First-principles data

Within ωB97M-V/SMD//B3LYP-D4, Ge–H cleavage of GeH(GeH$_3$)$_2$-H by OH⁻ (germanium cluster model, aqueous) (2 extra explicit H2O, [etchant] = 1 M, associative pathway) (remark: this method missed its lab check; no saddle was found, so a constrained structure stands in for it) is found to have a ΔE$_{elec}$ of the Ge–H bond-breaking transition state TS2 vs. separated reactants of 69.9 kJ mol⁻¹.